CH2C(C)CHC(a) → CH2CCHC(a) + C(a) on the ruthenium (0001) surface / optB88-vdW//rev-vdW-DF2 (remark: not checked against measurements) / energy change of the surface reaction, each species adsorbed on its own 0.15 eV